## underdense amorphous InGaZnO$_{4}$ of density 5.24 g/cm³, Ga atom (bonded to 4 O; 3.73 Å from the defect) at interstitial H (charge +1; as a hydroxyl; nearest metals Ga at 2.4 Å, Zn at 2.5 Å, Ga at 2.7 Å, Ga at 3.4 Å and Zn at 3.5 Å)
HSE06 on r2SCAN geometries results
remark: such values missed their lab check; a learned potential made the glass
quadrupole coupling C_Q of ⁷¹Ga: 7.3 MHz